formula & space group & system & method & remark & average DOS within approximately ±0.2 eV of the Fermi level [states/eV per atom] \\
\hline
Hf$_{2}$As & P$\bar{6}$2m & (10$\bar{1}$0) surface, thickness t = 6.2 Å & HSE06 & - & 0.359 \\
Hf2NbVN4 & Cm & (010) surface, 7.8 Å film & optPBE-vdW & - & 0.434 \\
Au$_{5}$Cu & P4/mmm & (1 1 0) surface, thickness t = 8.1 Å & HSE06 & - & 0.252 \\
Pd$_{4}$Cu$_{3}$Al$_{2}$ & P$\bar{3}$m1 & (11$\bar{2}$0) surface, thickness t = 8.4 Å & PBEsol & doubtful & 0.365 \\
Ca$_{4}$Pd$_{2}$N & I4/mmm & (1 0 0) surface, thickness t = 4.7 Å & rev-vdW-DF2 & - & 0.446 \\
Cu$_{5}$Al & P$\bar{6}$2m & (10$\bar{1}$0) surface, thickness t = 11.5 Å & HSE06 & - & 0.271 \\
MgTi & P4/nmm & (1 0 1) surface, thickness t = 16.4 Å & LDA & - & 0.775 \\
Sr$_{2}$Ca$_{2}$Mg & I4/mmm & (1 0 0) surface, thickness t = 6.2 Å & HSE06 & - & 1.019 \\
LaAuZn$_{2}$Si & Imm2 & - & r2SCAN & - & 0.337 \\
WHg$_{2}$TlF$_{6}$ & Immm & (0 0 1) surface, thickness t = 9.7 Å & HSE06 & - & 0.542 \\
ZrCuAl & P$\bar{6}$2m & (10$\bar{1}$0) surface, thickness t = 11.3 Å & r2SCAN+D3(BJ)-ATM & - & 0.746 \\
ScIrCoGa & F$\bar{4}$3m & (1 1 0) surface, thickness t = 12.9 Å & LDA & - & 0.582 \\